{"compound": "MnHfN2", "space_group": "Pna2_1", "method": "r2SCAN", "V/N [Å³ per atom]": 13.7}
{"compound": "Cr2TeO6", "space_group": "P42/mnm", "system": "double counting: following, kelvin: 600", "method": "PBEsol+DMFT at 600 K, paramagnetic", "DMFT band gap in the paramagnetic phase [eV]": 2.0, "maximum persistent local magnetic moment along one axis in the paramagnetic state (DMFT) [μB]": 2.90, "highest DMFT-calculated instantaneous local moment along the quantization axis [μB]": 3.07}
{"compound": "Sr2Bi3RuO12", "space_group": "P-1", "method": "r2SCAN", "V/N [Å³ per atom]": 14.1}
{"compound": "YTiN", "space_group": "Cmm2", "method": "r2SCAN", "V/N [Å³ per atom]": 16.4}
{"compound": "TaNi3CuZn2Al", "space_group": "P4/nmm", "method": "r2SCAN", "total magnetic moment per atom [μB/atom]": 0.00}
{"compound": "Sn2O4Se", "space_group": "P2", "method": "r2SCAN+rVV10", "ΔH_f [eV/atom]": -1.58}
{"compound": "CaAl5P3", "space_group": "Pm", "method": "r2SCAN", "V/N [Å³ per atom]": 20.4}
{"compound": "KAlSi", "space_group": "P4/nmm", "system": "(001) surface", "method": "r2SCAN", "E_surf [J/m^2]": 0.10}